Relaxed structures from a DFT study of Au on Ge's site at the Lomer edge dislocation in Ge (Fd-3m)

They can include metastable forms and reference structures, such as a clean host or a free molecule. Learned potentials proposed many of the starting structures, and made any amorphous part.

The defect in the dipole's cell (AuGe559, charge +1, net moment 0.3 μB), relaxed in r2SCAN:
560
Lattice="19.962 -20.1924 -2.0262 19.9653 20.1924 1.9898 0 0 16.0607" pbc="T T T"
Ge 20.053 -18.036 -0.016
Ge 18.173 -16.552 -0.019
Ge 22.156 -16.589 -0.019
Ge 20.495 -12.265 -0.017
Ge 24.506 -12.264 -0.019
Ge 16.593 -12.21 -0.016
Ge 12.659 -12.09 -0.014
Ge 10.646 -10.768 -0.011
Ge 14.666 -10.767 -0.015
Ge 18.566 -10.788 -0.016
Ge 22.505 -10.811 -0.016
Ge 26.575 -10.839 -0.016
Ge 8.645 -6.778 -0.009
Ge 12.641 -6.775 -0.013
Ge 16.52 -6.607 -0.016
Ge 20.406 -6.473 -0.015
Ge 24.462 -6.39 0.019
Ge 28.599 -6.313 -0.024
Ge 32.679 -6.309 -0.031
Ge 10.642 -5.479 -0.01
Ge 6.779 -5.27 -0.007
Ge 14.508 -5.266 -0.013
Ge 18.357 -5.049 -0.016
Ge 22.346 -4.997 0.004
Ge 34.833 -4.959 -0.032
Ge 26.493 -4.92 0.026
Ge 30.639 -4.776 -0.018
Ge 9.392 -1.316 -0.01
Ge 11.882 -1.314 -0.011
Ge 5.638 -0.824 -0.002
Ge 15.634 -0.818 -0.018
Ge 1.61 -0.748 0
Ge 19.661 -0.729 -0.02
Ge 23.649 -0.658 -0.016
Ge 37.503 -0.694 -0.035
Ge 27.812 -0.551 -0.029
Ge 33.404 -0.559 -0.032
Ge 28.271 -2.046 1.922
Ge 19.689 -19.444 1.992
Ge 22.34 -15.155 1.99
Ge 18.361 -15.133 1.989
Ge 20.398 -13.696 1.989
Ge 24.428 -13.733 1.988
Ge 16.523 -13.583 1.99
Ge 10.643 -9.43 1.996
Ge 14.664 -9.426 1.992
Ge 18.567 -9.392 1.99
Ge 22.507 -9.355 1.989
Ge 26.581 -9.329 1.989
Ge 30.618 -9.339 1.984
Ge 8.63 -8.108 2
Ge 12.659 -8.106 1.995
Ge 16.592 -7.978 1.992
Ge 20.495 -7.907 1.99
Ge 24.51 -7.9 1.999
Ge 28.605 -7.823 1.994
Ge 10.635 -4.178 1.998
Ge 6.866 -3.909 2.001
Ge 14.404 -3.908 1.995
Ge 18.139 -3.633 1.988
Ge 22.117 -3.536 1.989
Ge 34.984 -3.497 1.976
Au 26.143 -3.387 2
Ge 30.655 -3.215 1.974
Ge 8.865 -2.603 1.998
Ge 12.405 -2.603 1.997
Ge 5.192 -2.221 2.005
Ge 16.073 -2.214 1.991
Ge 20.006 -2.14 1.989
Ge 24.045 -2.058 1.972
Ge 37.168 -2.113 1.973
Ge 33.02 -1.983 1.972
Ge 8.273 1.971 2.003
Ge 13.004 1.971 1.995
Ge 4.108 2.112 2.007
Ge 17.169 2.115 1.99
Ge 21.176 2.17 1.984
Ge 25.142 2.218 1.978
Ge 36.067 2.217 1.973
Ge 28.834 2.598 1.97
Ge 32.385 2.595 1.977
Ge 10.639 3.241 2
Ge 6.303 3.497 2.004
Ge 14.975 3.495 1.996
Ge 19.081 3.611 1.99
Ge 23.071 3.639 1.985
Ge 26.829 3.898 1.98
Ge 34.388 3.901 1.974
Ge 30.613 4.17 1.977
Ge 8.623 7.832 2.003
Ge 12.673 7.825 1.998
Ge 16.748 7.922 1.993
Ge 20.759 7.917 1.987
Ge 24.663 7.975 1.982
Ge 28.595 8.101 1.979
Ge 10.652 9.335 2.002
Ge 14.682 9.346 1.996
Ge 18.751 9.369 1.991
Ge 22.69 9.394 1.986
Ge 26.589 9.421 1.983
Ge 24.735 13.578 1.984
Ge 16.838 13.736 1.992
Ge 20.864 13.697 1.989
Ge 22.9 15.132 1.989
Ge 18.925 15.157 1.991
Ge 26.452 -4.961 3.93
Ge 27.782 -0.596 3.949
Ge 20.053 -18.036 3.999
Ge 18.173 -16.551 3.997
Ge 22.156 -16.589 3.997
Ge 20.495 -12.267 3.997
Ge 24.506 -12.265 3.996
Ge 16.593 -12.21 3.998
Ge 12.659 -12.091 3.999
Ge 10.646 -10.768 4.004
Ge 14.666 -10.768 4
Ge 18.566 -10.789 3.997
Ge 22.504 -10.813 3.996
Ge 26.574 -10.84 3.994
Ge 8.644 -6.777 4.007
Ge 12.639 -6.776 4.003
Ge 16.518 -6.609 4
Ge 20.404 -6.474 3.991
Ge 24.449 -6.424 4
Ge 28.572 -6.321 4.015
Ge 32.668 -6.305 3.987
Ge 10.642 -5.479 4.005
Ge 6.779 -5.27 4.009
Ge 14.506 -5.267 4.002
Ge 18.355 -5.05 3.995
Ge 22.348 -5.007 3.977
Ge 34.828 -4.959 3.982
Ge 30.618 -4.78 3.971
Ge 9.392 -1.315 4.006
Ge 11.883 -1.314 4.005
Ge 5.637 -0.824 4.013
Ge 15.634 -0.818 3.999
Ge 1.61 -0.748 4.015
Ge 19.659 -0.734 3.995
Ge 23.649 -0.67 3.971
Ge 37.503 -0.694 3.981
Ge 33.405 -0.564 3.977
Ge 7.863 0.555 4.011
Ge 13.411 0.557 4.003
Ge 3.762 0.694 4.015
Ge 17.511 0.699 4
Ge 21.53 0.781 4.004
Ge 25.568 0.802 3.979
Ge 35.624 0.82 3.981
Ge 29.353 1.279 3.958
Ge 31.856 1.292 3.974
Ge 10.642 4.777 4.008
Ge 6.437 4.961 4.012
Ge 14.849 4.957 4.003
Ge 18.904 5.04 3.998
Ge 22.888 5.056 3.991
Ge 26.744 5.261 3.985
Ge 34.478 5.264 3.982
Ge 30.609 5.474 3.981
Ge 8.594 6.312 4.011
Ge 12.694 6.308 4.007
Ge 16.818 6.458 4.002
Ge 20.852 6.491 3.996
Ge 24.732 6.603 3.991
Ge 28.611 6.769 3.987
Ge 32.611 6.769 3.983
Ge 14.687 10.849 4.003
Ge 18.755 10.821 3.999
Ge 22.692 10.789 3.993
Ge 26.589 10.763 3.99
Ge 24.663 12.208 3.993
Ge 16.756 12.272 4.001
Ge 20.764 12.27 3.997
Ge 12.679 12.367 4.006
Ge 23.088 16.55 3.997
Ge 19.116 16.59 4
Ge 21.213 18.036 3.997
Ge 19.686 -19.444 6.007
Ge 22.339 -15.155 6.005
Ge 18.36 -15.133 6.005
Ge 20.398 -13.696 6.005
Ge 24.427 -13.733 6.003
Ge 16.522 -13.583 6.004
Ge 10.642 -9.431 6.011
Ge 14.661 -9.429 6.008
Ge 18.566 -9.393 6.003
Ge 22.502 -9.362 6.004
Ge 26.578 -9.338 6.004
Ge 30.622 -9.348 6.007
Ge 8.629 -8.108 6.015
Ge 12.658 -8.106 6.011
Ge 16.59 -7.98 6.008
Ge 20.495 -7.908 6
Ge 24.506 -7.914 6.004
Ge 28.605 -7.844 6.006
Ge 10.639 -4.177 6.013
Ge 6.866 -3.908 6.016
Ge 14.414 -3.906 6.009
Ge 18.164 -3.634 6.001
Ge 22.152 -3.591 5.994
Ge 26.26 -3.505 5.961
Ge 34.955 -3.496 5.99
Ge 30.61 -3.243 5.98
Ge 8.867 -2.603 6.014
Ge 12.412 -2.602 6.012
Ge 5.19 -2.221 6.02
Ge 16.089 -2.216 6.006
Ge 20.045 -2.148 6
Ge 24.066 -2.098 5.971
Ge 37.151 -2.112 5.988
Ge 28.228 -1.977 5.979
Ge 32.98 -1.975 5.987
Ge 8.274 1.971 6.019
Ge 13.005 1.971 6.011
Ge 4.108 2.112 6.023
Ge 17.17 2.113 6.007
Ge 21.174 2.172 6.007
Ge 25.14 2.211 5.989
Ge 36.067 2.217 5.988
Ge 28.83 2.574 5.982
Ge 32.382 2.588 5.98
Ge 10.639 3.242 6.016
Ge 6.303 3.498 6.019
Ge 14.976 3.496 6.012
Ge 19.078 3.614 6.011
Ge 23.07 3.637 6.001
Ge 26.833 3.887 5.986
Ge 34.384 3.898 5.985
Ge 30.604 4.157 5.977
Ge 8.623 7.831 6.019
Ge 12.673 7.825 6.014
Ge 16.748 7.922 6.009
Ge 20.758 7.918 6.002
Ge 24.662 7.977 5.996
Ge 28.594 8.101 5.992
Ge 10.652 9.334 6.019
Ge 14.682 9.347 6.012
Ge 18.751 9.37 6.007
Ge 22.689 9.395 6.001
Ge 26.59 9.422 5.999
Ge 24.734 13.579 6
Ge 16.835 13.738 6.01
Ge 20.862 13.698 6.005
Ge 22.899 15.132 6.004
Ge 18.924 15.157 6.006
Ge 20.052 -18.036 8.015
Ge 18.173 -16.55 8.013
Ge 22.155 -16.589 8.012
Ge 20.492 -12.269 8.014
Ge 24.503 -12.268 8.012
Ge 16.592 -12.211 8.012
Ge 12.653 -12.097 8.014
Ge 10.644 -10.771 8.019
Ge 14.662 -10.772 8.015
Ge 18.565 -10.788 8.012
Ge 22.502 -10.816 8.014
Ge 26.572 -10.844 8.011
Ge 8.643 -6.776 8.022
Ge 12.639 -6.774 8.017
Ge 16.518 -6.607 8.014
Ge 20.396 -6.483 8.008
Ge 24.43 -6.445 8.009
Ge 28.562 -6.31 8.002
Ge 32.661 -6.307 7.999
Ge 10.641 -5.478 8.02
Ge 6.778 -5.269 8.024
Ge 14.506 -5.266 8.017
Ge 18.355 -5.052 8.01
Ge 22.339 -5.025 8.006
Ge 26.405 -4.956 7.998
Ge 34.819 -4.957 7.998
Ge 30.609 -4.774 7.995
Ge 9.394 -1.314 8.021
Ge 11.886 -1.315 8.02
Ge 5.636 -0.823 8.028
Ge 15.644 -0.821 8.013
Ge 1.607 -0.748 8.03
Ge 19.678 -0.747 8.008
Ge 23.718 -0.695 7.994
Ge 37.498 -0.694 7.996
Ge 27.82 -0.558 7.991
Ge 33.394 -0.56 7.994
Ge 7.863 0.554 8.026
Ge 13.416 0.554 8.018
Ge 3.761 0.694 8.03
Ge 17.523 0.694 8.013
Ge 21.562 0.752 8.003
Ge 25.596 0.82 8
Ge 35.62 0.82 7.995
Ge 29.367 1.301 7.993
Ge 31.86 1.307 7.995
Ge 10.643 4.777 8.024
Ge 6.437 4.96 8.028
Ge 14.85 4.957 8.02
Ge 18.904 5.041 8.015
Ge 22.889 5.057 8.005
Ge 26.743 5.256 7.995
Ge 34.476 5.262 7.992
Ge 30.605 5.464 7.989
Ge 8.593 6.311 8.026
Ge 12.694 6.308 8.023
Ge 16.817 6.459 8.019
Ge 20.852 6.492 8.011
Ge 24.733 6.602 8.002
Ge 28.611 6.764 7.998
Ge 32.607 6.764 7.993
Ge 14.686 10.85 8.019
Ge 18.754 10.821 8.015
Ge 22.692 10.79 8.008
Ge 26.589 10.763 8.005
Ge 24.664 12.208 8.008
Ge 16.755 12.272 8.016
Ge 20.764 12.27 8.012
Ge 12.675 12.365 8.018
Ge 19.104 16.591 8.015
Ge 23.084 16.55 8.012
Ge 21.206 18.037 8.012
Ge 19.687 -19.444 10.021
Ge 22.337 -15.155 10.021
Ge 18.359 -15.132 10.021
Ge 20.398 -13.694 10.023
Ge 24.426 -13.734 10.02
Ge 16.523 -13.58 10.021
Ge 10.642 -9.432 10.026
Ge 14.661 -9.428 10.021
Ge 18.565 -9.393 10.02
Ge 22.503 -9.359 10.021
Ge 26.575 -9.338 10.019
Ge 30.612 -9.336 10.014
Ge 8.629 -8.108 10.029
Ge 12.657 -8.107 10.024
Ge 16.589 -7.979 10.021
Ge 20.492 -7.91 10.019
Ge 24.507 -7.911 10.023
Ge 28.587 -7.823 10.016
Ge 10.641 -4.177 10.028
Ge 6.867 -3.908 10.031
Ge 14.416 -3.906 10.024
Ge 18.168 -3.637 10.018
Ge 22.154 -3.596 10.015
Ge 26.267 -3.486 10.013
Ge 34.953 -3.496 10.006
Ge 30.611 -3.242 10.006
Ge 8.868 -2.602 10.028
Ge 12.414 -2.603 10.028
Ge 5.19 -2.22 10.035
Ge 16.093 -2.218 10.022
Ge 20.049 -2.151 10.019
Ge 24.068 -2.104 10.011
Ge 37.15 -2.111 10.003
Ge 28.239 -1.97 10.003
Ge 32.98 -1.972 10.004
Ge 8.274 1.971 10.034
Ge 13.009 1.97 10.025
Ge 4.107 2.112 10.038
Ge 17.179 2.109 10.02
Ge 21.196 2.155 10.011
Ge 25.148 2.218 10.007
Ge 36.065 2.219 10.003
Ge 28.839 2.599 9.996
Ge 32.386 2.598 10.003
Ge 10.64 3.241 10.031
Ge 6.303 3.497 10.035
Ge 14.982 3.493 10.026
Ge 19.092 3.602 10.019
Ge 23.077 3.64 10.015
Ge 26.835 3.897 10.007
Ge 34.388 3.905 10.002
Ge 30.612 4.172 10.003
Ge 8.623 7.829 10.035
Ge 12.674 7.822 10.034
Ge 16.746 7.925 10.023
Ge 20.759 7.919 10.017
Ge 24.664 7.974 10.01
Ge 28.593 8.096 10.008
Ge 10.653 9.329 10.037
Ge 14.68 9.348 10.026
Ge 18.751 9.37 10.022
Ge 22.691 9.394 10.015
Ge 26.59 9.42 10.013
Ge 24.733 13.58 10.015
Ge 16.83 13.739 10.024
Ge 20.86 13.699 10.02
Ge 22.897 15.133 10.019
Ge 18.919 15.157 10.021
Ge 20.053 -18.036 12.03
Ge 18.173 -16.551 12.028
Ge 22.155 -16.589 12.027
Ge 20.496 -12.263 12.032
Ge 24.504 -12.264 12.028
Ge 16.594 -12.209 12.03
Ge 12.659 -12.09 12.032
Ge 10.645 -10.768 12.034
Ge 14.666 -10.766 12.03
Ge 18.566 -10.786 12.03
Ge 22.508 -10.805 12.034
Ge 26.572 -10.839 12.029
Ge 8.644 -6.777 12.037
Ge 12.64 -6.775 12.031
Ge 16.519 -6.608 12.029
Ge 20.398 -6.482 12.027
Ge 24.435 -6.437 12.033
Ge 28.566 -6.306 12.029
Ge 32.664 -6.307 12.017
Ge 10.642 -5.479 12.035
Ge 6.779 -5.27 12.038
Ge 14.507 -5.267 12.032
Ge 18.357 -5.052 12.028
Ge 22.34 -5.021 12.031
Ge 26.411 -4.951 12.034
Ge 34.821 -4.957 12.014
Ge 30.613 -4.771 12.02
Ge 9.394 -1.314 12.036
Ge 11.887 -1.315 12.035
Ge 5.637 -0.823 12.044
Ge 15.644 -0.821 12.029
Ge 1.608 -0.748 12.046
Ge 19.678 -0.746 12.027
Ge 23.718 -0.691 12.022
Ge 37.498 -0.693 12.011
Ge 33.394 -0.558 12.012
Ge 27.825 -0.548 12.006
Ge 7.864 0.554 12.041
Ge 13.417 0.555 12.033
Ge 3.761 0.693 12.045
Ge 17.523 0.695 12.029
Ge 21.562 0.755 12.024
Ge 25.597 0.825 12.019
Ge 35.62 0.821 12.01
Ge 29.369 1.312 12.004
Ge 31.861 1.311 12.012
Ge 10.643 4.776 12.039
Ge 6.436 4.96 12.043
Ge 14.852 4.954 12.033
Ge 18.905 5.041 12.021
Ge 22.889 5.057 12.02
Ge 26.742 5.259 12.015
Ge 34.479 5.265 12.012
Ge 30.608 5.47 12.013
Ge 8.592 6.311 12.042
Ge 12.696 6.303 12.037
Ge 16.818 6.458 12.028
Ge 20.852 6.492 12.025
Ge 24.733 6.603 12.02
Ge 28.612 6.766 12.019
Ge 32.61 6.768 12.016
Ge 14.683 10.85 12.033
Ge 18.753 10.821 12.029
Ge 22.692 10.789 12.022
Ge 26.589 10.762 12.02
Ge 24.663 12.207 12.022
Ge 16.752 12.273 12.031
Ge 20.763 12.27 12.026
Ge 12.672 12.369 12.035
Ge 19.103 16.591 12.03
Ge 23.084 16.55 12.028
Ge 21.205 18.037 12.027
Ge 19.69 -19.444 14.036
Ge 22.339 -15.154 14.036
Ge 18.36 -15.132 14.036
Ge 20.398 -13.695 14.036
Ge 24.428 -13.733 14.035
Ge 16.522 -13.581 14.037
Ge 10.644 -9.431 14.042
Ge 14.665 -9.426 14.038
Ge 18.568 -9.391 14.039
Ge 22.512 -9.345 14.047
Ge 26.58 -9.331 14.039
Ge 30.624 -9.343 14.026
Ge 8.629 -8.109 14.044
Ge 12.659 -8.106 14.039
Ge 16.592 -7.978 14.038
Ge 20.497 -7.904 14.04
Ge 28.603 -7.832 14.031
Ge 10.641 -4.177 14.043
Ge 6.867 -3.909 14.046
Ge 14.415 -3.906 14.039
Ge 18.167 -3.633 14.034
Ge 22.156 -3.587 14.038
Ge 34.958 -3.495 14.022
Ge 30.618 -3.239 14.031
Ge 8.868 -2.603 14.043
Ge 12.413 -2.603 14.043
Ge 16.091 -2.216 14.038
Ge 20.047 -2.145 14.041
Ge 37.153 -2.111 14.018
Ge 28.245 -1.953 14.019
Ge 32.984 -1.972 14.021
Ge 8.273 1.971 14.049
Ge 13.006 1.971 14.04
Ge 17.172 2.114 14.034
Ge 21.175 2.176 14.016
Ge 25.143 2.215 14.027
Ge 36.066 2.219 14.018
Ge 28.838 2.597 14.008
Ge 32.387 2.595 14.024
Ge 10.639 3.24 14.045
Ge 6.303 3.497 14.05
Ge 14.978 3.494 14.04
Ge 19.08 3.614 14.028
Ge 23.074 3.64 14.029
Ge 26.835 3.896 14.029
Ge 34.388 3.904 14.019
Ge 30.615 4.171 14.026
Ge 8.623 7.831 14.05
Ge 12.674 7.822 14.042
Ge 16.748 7.92 14.037
Ge 20.759 7.917 14.032
Ge 24.663 7.975 14.027
Ge 28.595 8.1 14.025
Ge 10.651 9.333 14.045
Ge 14.682 9.345 14.039
Ge 18.751 9.369 14.036
Ge 22.69 9.394 14.03
Ge 26.589 9.421 14.027
Ge 24.734 13.578 14.029
Ge 16.831 13.738 14.039
Ge 20.861 13.697 14.035
Ge 22.898 15.132 14.034
Ge 18.92 15.157 14.037
Ge 24.523 -7.886 14.054
Ge 26.273 -3.472 14.058
Ge 5.191 -2.221 14.05
Ge 24.067 -2.085 14.052
Ge 4.107 2.112 14.053
Ge 13.411 0.556 16.047
Ge 17.51 0.7 16.042
Ge 21.533 0.786 16.022
Ge 25.575 0.81 16.038
Ge 35.625 0.82 16.024
Ge 29.365 1.315 16.025
Ge 31.862 1.304 16.031
Ge 14.849 4.957 16.048
Ge 18.905 5.04 16.04
Ge 22.889 5.056 16.036
Ge 26.744 5.261 16.032
Ge 34.477 5.265 16.028
Ge 30.61 5.474 16.031
Ge 16.818 6.457 16.046
Ge 20.852 6.491 16.04
Ge 24.731 6.603 16.035
Ge 28.611 6.769 16.033
Ge 32.611 6.771 16.029
Ge 14.688 10.846 16.047
Ge 18.755 10.819 16.043
Ge 22.693 10.788 16.038
Ge 26.59 10.761 16.035
Ge 24.664 12.207 16.037
Ge 16.756 12.271 16.045
Ge 20.765 12.269 16.042
Ge 23.085 16.549 16.042
Ge 19.106 16.59 16.045
Ge 21.207 18.036 16.042
Ge 7.863 0.554 16.056
Ge 3.762 0.693 16.06
Ge 10.642 4.777 16.053
Ge 6.437 4.96 16.057
Ge 8.593 6.312 16.057
Ge 12.694 6.308 16.051
Ge 12.68 12.365 16.05
